Calculated properties

trigonal CInTiV [P-3m1], neutral vacancy on the C sublattice (v_C) (next to 6 V), 32-atom cell by r²SCAN => average nearest-neighbor outward relaxation at the defect site -0.101 Å, largest host-atom relaxation distance 0.103 Å
orthorhombic N4Ta2TiZr [Pmm2], neutral vacancy on the N sublattice (V_N) (next to 3 Ta, 1 Ti and 2 Zr), 32-atom cell by r²SCAN => average nearest-neighbor outward relaxation at the defect site 0.009 Å, largest host-atom relaxation distance 0.072 Å
monoclinic Mo5V2W5 [C2/m], neutral vacancy on the vanadium sublattice (v_V), 36-atom cell by r²SCAN => average nearest-neighbor outward relaxation at the defect site -0.018 Å, largest host-atom relaxation distance 0.027 Å
CoNiAs [P-62m], neutral Co vacancy, 27-atom cell by r²SCAN => average nearest-neighbor outward relaxation at the defect site 0.016 Å, largest host-atom relaxation distance 0.138 Å